Calculated properties

Zr4BNS2 (space group P-3m1) was studied in GGA-PBE (remark: doubtful: it includes the strain energy of another functional's geometry), where its energy of formation equals -1.49 eV per atom.
AlGaN5Sc3 (space group Cm, #8) was studied in PET-OMAD-S (machine-learned potential), where its energy of formation equals -1.51 eV per atom.
A 2D slab of S2V (lattice parameters set to TaS2 values) was studied in PET-OMat-S (machine-learned potential) (remark: without LO-TO splitting), where its top optical phonon equals 369 cm⁻¹.
Within r²SCAN, HfMgO6SnZn (space group R3, #146) (uniaxial [0001] strain of +1.2%) is found to have a volume of 11.4 Å³ per atom.
Within GGA-PBE, shandite-type In2Ni3S2 (uniaxial ε_[0001] = +3%, ε⊥ = 0) is found to have a mean distance to the nearest neighbour of 2.345 Å, a shortest distance from S to its first shell of neighbours of 2.176 Å and a longest distance from S to its first shell of neighbours of 2.176 Å.
Within PET-MAD-S 1.6 (machine-learned potential), TiSiO4 (space group Cmmm) is found to have a volume of 9.1 Å³ per atom.
Within GGA-PBEsol, AgAu2Sb (space group R-3m, #166) (at 4.5 gigapascals) is found to have a volume of 18.4 Å³ per atom.
wurtzite MgTe was studied in GGA-PBE, where its lowest optical phonon at the zone centre (negative if imaginary) equals 39.32 cm⁻¹ and its mean electronic relative permittivity equals 5.481.